First-principles data

When Ba2Pd2Ga [C2/c] is calculated with r2SCAN, the Im ε<sub>inter</sub> at ħω = 3 eV is 7.9 and the Im ε<sub>inter</sub> at ħω = 5 eV is 4.9.
When tetragonal ZrAl<sub>2</sub>Si [I-4m2] is calculated with r2SCAN, the Im ε<sub>inter</sub> at ħω = 0.5 eV is 11, the Im ε<sub>inter</sub> at ħω = 0.75 eV is 15, the Im ε<sub>inter</sub> at ħω = 1 eV is 31, the Im ε<sub>inter</sub> at ħω = 1.25 eV is 34, the Im ε<sub>inter</sub> at ħω = 1.5 eV is 26 and the Im ε<sub>inter</sub> at ħω = 2 eV is 28.
When Ca2Ni3ZnSi4 [P-4m2] is calculated with r2SCAN, the Im ε<sub>inter</sub> at ħω = 3 eV is 8.0 and the Im ε<sub>inter</sub> at ħω = 5 eV is 7.6.
When monoclinic As<sub>2</sub>Te<sub>5</sub> [C2/m] is calculated with r2SCAN+rVV10, the Im ε<sub>inter</sub> at ħω = 0.5 eV is 16, the Im ε<sub>inter</sub> at ħω = 0.75 eV is 21, the Im ε<sub>inter</sub> at ħω = 1 eV is 21, the Im ε<sub>inter</sub> at ħω = 1.25 eV is 24, the Im ε<sub>inter</sub> at ħω = 1.5 eV is 24 and the Im ε<sub>inter</sub> at ħω = 2 eV is 24.
We ran r2SCAN on Ni7ZnP2 [I4/mmm] and found that its Im ε<sub>inter</sub> at ħω = 3 eV is 11 and its Im ε<sub>inter</sub> at ħω = 5 eV is 5.2.
When Ag3InSn2 [Cmcm] is calculated with r2SCAN, the Im ε<sub>inter</sub> at ħω = 0.5 eV is 98, the Im ε<sub>inter</sub> at ħω = 0.75 eV is 60, the Im ε<sub>inter</sub> at ħω = 1 eV is 39, the Im ε<sub>inter</sub> at ħω = 1.25 eV is 37, the Im ε<sub>inter</sub> at ħω = 1.5 eV is 37 and the Im ε<sub>inter</sub> at ħω = 2 eV is 19.
We ran r2SCAN on orthorhombic MgIn [Pmma] and found that its Im ε<sub>inter</sub> at ħω = 0.5 eV is 132, its Im ε<sub>inter</sub> at ħω = 0.75 eV is 79, its Im ε<sub>inter</sub> at ħω = 1 eV is 42, its Im ε<sub>inter</sub> at ħω = 1.25 eV is 20, its Im ε<sub>inter</sub> at ħω = 1.5 eV is 21 and its Im ε<sub>inter</sub> at ħω = 2 eV is 22.
When tetragonal IrAuSn<sub>4</sub> [P4/mmm] is calculated with r2SCAN, the Im ε<sub>inter</sub> at ħω = 3 eV is 16 and the Im ε<sub>inter</sub> at ħω = 5 eV is 9.2.
We ran r2SCAN on hexagonal Ba<sub>5</sub>Ga<sub>5</sub>Sn [P-6m2] and found that its Im ε<sub>inter</sub> at ħω = 3 eV is 17 and its Im ε<sub>inter</sub> at ħω = 5 eV is 3.8.
We ran r2SCAN on hexagonal LaHg<sub>2</sub> [P6/mmm] and found that its Im ε<sub>inter</sub> at ħω = 3 eV is 12 and its Im ε<sub>inter</sub> at ħω = 5 eV is 7.7.
When tetragonal Ba<sub>2</sub>Pd<sub>4</sub>GeSb<sub>3</sub> [P-4m2] is calculated with r2SCAN, the Im ε<sub>inter</sub> at ħω = 0.5 eV is 72, the Im ε<sub>inter</sub> at ħω = 0.75 eV is 34, the Im ε<sub>inter</sub> at ħω = 1 eV is 25, the Im ε<sub>inter</sub> at ħω = 1.25 eV is 21, the Im ε<sub>inter</sub> at ħω = 1.5 eV is 13 and the Im ε<sub>inter</sub> at ħω = 2 eV is 7.9.
When monoclinic YAu<sub>2</sub>Sn<sub>2</sub> [P2<sub>1</sub>/m] is calculated with r2SCAN, the Im ε<sub>inter</sub> at ħω = 3 eV is 13 and the Im ε<sub>inter</sub> at ħω = 5 eV is 6.0.
We ran r2SCAN on Ca2Mg3Rh2 [C2/m] and found that its Im ε<sub>inter</sub> at ħω = 0.5 eV is 77, its Im ε<sub>inter</sub> at ħω = 0.75 eV is 48, its Im ε<sub>inter</sub> at ħω = 1 eV is 25, its Im ε<sub>inter</sub> at ħω = 1.25 eV is 18, its Im ε<sub>inter</sub> at ħω = 1.5 eV is 15 and its Im ε<sub>inter</sub> at ħω = 2 eV is 11.
When monoclinic BaAu<sub>2</sub>As<sub>2</sub> [C2/m] is calculated with r2SCAN, the Im ε<sub>inter</sub> at ħω = 3 eV is 14 and the Im ε<sub>inter</sub> at ħω = 5 eV is 6.8.
We ran r2SCAN on orthorhombic Ca<sub>2</sub>Pd<sub>3</sub>Au<sub>3</sub> [Pmmm] and found that its Im ε<sub>inter</sub> at ħω = 3 eV is 11 and its Im ε<sub>inter</sub> at ħω = 5 eV is 4.9.
When tetragonal NbRu<sub>3</sub>Ga<sub>2</sub> [P4/mmm] is calculated with r2SCAN, the Im ε<sub>inter</sub> at ħω = 0.5 eV is 24, the Im ε<sub>inter</sub> at ħω = 0.75 eV is 12, the Im ε<sub>inter</sub> at ħω = 1 eV is 13, the Im ε<sub>inter</sub> at ħω = 1.25 eV is 11, the Im ε<sub>inter</sub> at ħω = 1.5 eV is 17 and the Im ε<sub>inter</sub> at ħω = 2 eV is 25.
When Sr2Cu3P4 [Ibam] is calculated with r2SCAN, the Im ε<sub>inter</sub> at ħω = 3 eV is 9.9 and the Im ε<sub>inter</sub> at ħω = 5 eV is 8.7.
We ran r2SCAN on tetragonal YRh<sub>2</sub>GeSi [I4mm] and found that its Im ε<sub>inter</sub> at ħω = 0.5 eV is 45, its Im ε<sub>inter</sub> at ħω = 0.75 eV is 40, its Im ε<sub>inter</sub> at ħω = 1 eV is 32, its Im ε<sub>inter</sub> at ħω = 1.25 eV is 24, its Im ε<sub>inter</sub> at ħω = 1.5 eV is 21 and its Im ε<sub>inter</sub> at ħω = 2 eV is 16.
We ran r2SCAN on orthorhombic Zr<sub>5</sub>Ti [Amm2] and found that its Im ε<sub>inter</sub> at ħω = 0.5 eV is 48, its Im ε<sub>inter</sub> at ħω = 0.75 eV is 61, its Im ε<sub>inter</sub> at ħω = 1 eV is 48, its Im ε<sub>inter</sub> at ħω = 1.25 eV is 42, its Im ε<sub>inter</sub> at ħω = 1.5 eV is 37 and its Im ε<sub>inter</sub> at ħω = 2 eV is 29.
When tetragonal Sc<sub>5</sub>Mg<sub>2</sub>Pt<sub>2</sub>In [P4/mbm] is calculated with r2SCAN, the Im ε<sub>inter</sub> at ħω = 0.5 eV is 84, the Im ε<sub>inter</sub> at ħω = 0.75 eV is 37, the Im ε<sub>inter</sub> at ħω = 1 eV is 31, the Im ε<sub>inter</sub> at ħω = 1.25 eV is 21, the Im ε<sub>inter</sub> at ħω = 1.5 eV is 15 and the Im ε<sub>inter</sub> at ħω = 2 eV is 15.
When ScZrZnGa [F-43m] is calculated with r2SCAN, the Im ε<sub>inter</sub> at ħω = 0.5 eV is 44, the Im ε<sub>inter</sub> at ħω = 0.75 eV is 34, the Im ε<sub>inter</sub> at ħω = 1 eV is 34, the Im ε<sub>inter</sub> at ħω = 1.25 eV is 39, the Im ε<sub>inter</sub> at ħω = 1.5 eV is 32 and the Im ε<sub>inter</sub> at ħω = 2 eV is 23.
We ran r2SCAN on tetragonal Sc<sub>2</sub>Pt<sub>2</sub>In [P4/mbm] and found that its Im ε<sub>inter</sub> at ħω = 0.5 eV is 88, its Im ε<sub>inter</sub> at ħω = 0.75 eV is 51, its Im ε<sub>inter</sub> at ħω = 1 eV is 43, its Im ε<sub>inter</sub> at ħω = 1.25 eV is 37, its Im ε<sub>inter</sub> at ħω = 1.5 eV is 26 and its Im ε<sub>inter</sub> at ħω = 2 eV is 14.
We ran r2SCAN on tetragonal MgZr<sub>8</sub> [I4/mmm] and found that its Im ε<sub>inter</sub> at ħω = 0.5 eV is 116, its Im ε<sub>inter</sub> at ħω = 0.75 eV is 73, its Im ε<sub>inter</sub> at ħω = 1 eV is 53, its Im ε<sub>inter</sub> at ħω = 1.25 eV is 33, its Im ε<sub>inter</sub> at ħω = 1.5 eV is 25 and its Im ε<sub>inter</sub> at ħω = 2 eV is 19.
When tetragonal Hf<sub>2</sub>ZrAgN [P4/mmm] is calculated with r2SCAN, the Im ε<sub>inter</sub> at ħω = 0.5 eV is 0.82, the Im ε<sub>inter</sub> at ħω = 0.75 eV is 6.8, the Im ε<sub>inter</sub> at ħω = 1 eV is 24, the Im ε<sub>inter</sub> at ħω = 1.25 eV is 23, the Im ε<sub>inter</sub> at ħω = 1.5 eV is 19 and the Im ε<sub>inter</sub> at ħω = 2 eV is 22.